DFT results

| compound | symmetry | system | theory | remark | result |
|---|---|---|---|---|---|
| HfC | Fm3̄m, No. 225 | interstitial boron diffusion | r2SCAN+rVV10 + harmonic transition-state theory on rescaled r2SCAN geometries and vibrations | not checked against measurements; most of the impurity would be trapped at vacancies, so a measured diffusivity would be lower | log10 of the diffusion coefficient in m²/s at 100 °C -15.9; log10 of the diffusion coefficient in m²/s at 400 °C -11.9; log10 of the diffusion coefficient in m²/s at 800 °C -10.0; activation energy for diffusion from the Arrhenius slope at 400 °C 0.67 eV; log10 of the diffusion pre-exponential factor D0 (m²/s) at 400 °C -6.9 |
| Ta | P4₂/mnm, No. 136 | interstitial sulfur diffusion, fastest direction: [001] | r2SCAN + harmonic transition-state theory | not checked against measurements | log10 of the diffusion coefficient in m²/s at 100 °C -20.4; log10 of the diffusion coefficient in m²/s at 400 °C -14.1; log10 of the diffusion coefficient in m²/s at 800 °C -11.2; activation energy for diffusion from the Arrhenius slope at 400 °C 1.04 eV; log10 of the diffusion pre-exponential factor D0 (m²/s) at 400 °C -6.3 |
| excess chlorine atom in a-W₆₄B₂₀N₁₆ | - | over-barrier hopping only, averaged over simulation cells | PBEsol + harmonic transition-state theory on rescaled r2SCAN geometries and vibrations | not checked against measurements; a most stable site has a host atom moved to another place, and a lower one may have been missed; an unconverged hop may be higher; mostly host atoms move at a saddle, so the prefactor is poor; leaves out a cell with no converged saddle; for H in metallic glasses such barriers are mostly above the measured ones; a learned potential made the glass; may be off by several orders of magnitude | log10 of the diffusion coefficient in m²/s at 25 °C -80.0; log10 of the diffusion coefficient in m²/s at 100 °C -65.4; log10 of the diffusion coefficient in m²/s at 400 °C -39.4 |
| excess fluorine atom in a-W₃₆Si₁₄N₅₀ | - | over-barrier hopping only, averaged over simulation cells | PBEsol + harmonic transition-state theory on rescaled r2SCAN geometries and vibrations | not checked against measurements; the glass itself settled at a site, which makes this unsure; a most stable site has a host atom moved to another place, and a lower one may have been missed; a cell of the glass isn't fully settled; the settled glass's own saddles weren't calculated, which makes the barrier unsure; an unconverged hop may be higher; for H in metallic glasses such barriers are mostly above the measured ones; a learned potential made the glass; may be off by several orders of magnitude | log10 of the diffusion coefficient in m²/s at 25 °C -62.9; log10 of the diffusion coefficient in m²/s at 100 °C -51.6; log10 of the diffusion coefficient in m²/s at 400 °C -31.6 |
| V | Im3̄m, No. 229 | interstitial fluorine diffusion | r2SCAN+rVV10 + harmonic transition-state theory on rescaled r2SCAN geometries and vibrations | not checked against measurements; run without spin, though r2SCAN would give the crystal moments | log10 of the diffusion coefficient in m²/s at 100 °C -16.8; log10 of the diffusion coefficient in m²/s at 400 °C -12.5; log10 of the diffusion coefficient in m²/s at 800 °C -10.5; activation energy for diffusion from the Arrhenius slope at 400 °C 0.71 eV; log10 of the diffusion pre-exponential factor D0 (m²/s) at 400 °C -7.1 |
| MoP | P6̄m2, No. 187 | interstitial nitrogen diffusion, along the fastest diffusion direction, in the (001) plane | PBEsol + harmonic transition-state theory on rescaled r2SCAN geometries and vibrations | not checked against measurements; most of the impurity would be trapped at vacancies, so a measured diffusivity would be lower | log10 of the diffusion coefficient in m²/s at 100 °C -33.7; log10 of the diffusion coefficient in m²/s at 400 °C -21.4; log10 of the diffusion coefficient in m²/s at 800 °C -15.6; activation energy for diffusion from the Arrhenius slope at 400 °C 2.05 eV; log10 of the diffusion pre-exponential factor D0 (m²/s) at 400 °C -6.0 |
| HfB₂ | P6/mmm, No. 191 | interstitial chlorine diffusion, fastest direction: [001] | PBEsol + harmonic transition-state theory on rescaled r2SCAN geometries and vibrations | not checked against measurements; most of the impurity would be trapped at vacancies, so a measured diffusivity would be lower | log10 of the diffusion coefficient in m²/s at 100 °C -19.4; log10 of the diffusion coefficient in m²/s at 400 °C -13.5; log10 of the diffusion coefficient in m²/s at 800 °C -10.8; activation energy for diffusion from the Arrhenius slope at 400 °C 0.98 eV; log10 of the diffusion pre-exponential factor D0 (m²/s) at 400 °C -6.2 |
| excess oxygen atom in a-Ta₅₀C₂₅N₂₅ | - | over-barrier hopping only, averaged over simulation cells | PBEsol + harmonic transition-state theory on rescaled r2SCAN geometries and vibrations | not checked against measurements; a saddle's energy may be too low, if the glass itself settled; a most stable site has a host atom moved to another place, and a lower one may have been missed; mostly host atoms move at a saddle, so the prefactor is poor; for H in metallic glasses such barriers are mostly above the measured ones; a learned potential made the glass; may be off by several orders of magnitude | log10 of the diffusion coefficient in m²/s at 25 °C -50.6; log10 of the diffusion coefficient in m²/s at 100 °C -41.8; log10 of the diffusion coefficient in m²/s at 400 °C -26.1 |
| Co | P6₃/mmc, No. 194 | interstitial phosphorus diffusion, spin-polarized (FM), fast direction, parallel to the (001) plane | PBEsol + harmonic transition-state theory on rescaled RPBE geometries and vibrations | not checked against measurements; most of the impurity would be trapped at vacancies, so a measured diffusivity would be lower | log10 of the diffusion coefficient in m²/s at 100 °C -11.2; log10 of the diffusion coefficient in m²/s at 400 °C -9.0; log10 of the diffusion coefficient in m²/s at 800 °C -8.0; activation energy for diffusion from the Arrhenius slope at 400 °C 0.37 eV; log10 of the diffusion pre-exponential factor D0 (m²/s) at 400 °C -6.3 |
| RhSi | Pnma, No. 62 | interstitial chlorine diffusion, parallel to [010], the direction of highest diffusivity, at equilibrium Cl replaces one Si and pushes it off its site | r2SCAN+rVV10 + harmonic transition-state theory on rescaled r2SCAN geometries and vibrations | not checked against measurements; the small cell strains the saddle, raising its energy; the barrier for three-dimensional diffusion is at rougher settings; one hop wasn't confirmed by a DFT saddle, so a barrier may be higher; most of the impurity would be trapped at vacancies, so a measured diffusivity would be lower | log10 of the diffusion coefficient in m²/s at 100 °C -23.0; log10 of the diffusion coefficient in m²/s at 400 °C -15.7; log10 of the diffusion coefficient in m²/s at 800 °C -12.3; activation energy for diffusion from the Arrhenius slope at 400 °C 1.22 eV; log10 of the diffusion pre-exponential factor D0 (m²/s) at 400 °C -6.6 |
| an extra S atom in amorphous WN | - | mean over cells, no tunneling | r2SCAN + harmonic transition-state theory | not checked against measurements; an unconverged hop may be higher; the glass itself settled at a site, which makes this unsure; a most stable site has a host atom moved to another place, and a lower one may have been missed; for H in metallic glasses such barriers are mostly above the measured ones; a learned potential made the glass; may be off by several orders of magnitude | log10 of the diffusion coefficient in m²/s at 25 °C -90.1; log10 of the diffusion coefficient in m²/s at 100 °C -73.4; log10 of the diffusion coefficient in m²/s at 400 °C -43.8 |
| Ta₄N₃ | I4/mmm, No. 139 | interstitial carbon diffusion, in-plane (001) diffusion, fastest direction, C kicking N out of its site | r2SCAN+rVV10 + harmonic transition-state theory on rescaled r2SCAN geometries and vibrations | not checked against measurements; a lower path may have been missed | log10 of the diffusion coefficient in m²/s at 100 °C -63.4; log10 of the diffusion coefficient in m²/s at 400 °C -37.4; log10 of the diffusion coefficient in m²/s at 800 °C -25.4; activation energy for diffusion from the Arrhenius slope at 400 °C 4.31 eV; log10 of the diffusion pre-exponential factor D0 (m²/s) at 400 °C -5.2 |
| AlTi₂N | P6₃/mmc, No. 194 | interstitial boron diffusion, along [001], the slowest diffusion direction | r2SCAN+rVV10 + harmonic transition-state theory on rescaled r2SCAN geometries and vibrations | not checked against measurements | log10 of the diffusion coefficient in m²/s at 100 °C -75.0; log10 of the diffusion coefficient in m²/s at 400 °C -44.0; log10 of the diffusion coefficient in m²/s at 800 °C -29.7; activation energy for diffusion from the Arrhenius slope at 400 °C 5.14 eV; log10 of the diffusion pre-exponential factor D0 (m²/s) at 400 °C -5.5 |